Within PBEsol+SOC, Mn2GeBr6 (space group C2/m) is found to have a net magnetization of 1.11 μ_B/atom.
Within PBEsol, YAuTe2 (space group R-3m) is found to have a ΔEf of -0.66 eV atom⁻¹.
Nb2WMo4 (space group Fmm2) (at 2 GPa) was studied in PBEsol, where its volume per atom equals 15.8 Å^3/atom.
Within PET-OMat-S (machine-learned potential), Co₃Ni₅ (space group P4/mmm) is found to have a ΔEf of -0.01 eV atom⁻¹.
Within PBEsol, Ti₆NiAl (space group Pm-3) (remark: without LO-TO splitting) is found to have a maximum zone-center phonon frequency (no LO-TO splitting) of 323 cm-1.
Within r²SCAN, TiPdHg2 (space group P4/mmm) (remark: not the ground state) is found to have a volumetric mass density of 12.41 g/cc, an average nearest-neighbour interatomic distance of 2.965 angstrom, a lattice parameter a of 4.193 angstrom, a c lattice constant of 4.229 angstrom and an average Ti-site bond length (12 nearest neighbors) of 2.973 angstrom.
CdSn₅Te₆ (space group C2/m) ((001)-plane biaxial strain: +3%) was studied in r²SCAN, where its E(ε) − E(0) equals 10.76 meV per atom and its half-trace of the in-plane stress tensor (compression negative) equals 1.802 GPa.
BaHfAsPO8 (space group Cm) (+2.4% biaxial strain in the (100) plane, other dimensions held) was studied in HSE06+BSE, where its binding energy of the first direct exciton equals 1.556 eV, its optical gap (lowest bright exciton) equals 4.768 eV and its index of refraction n at a wavelength of 589 nm accounting for electron-hole attraction equals 1.796.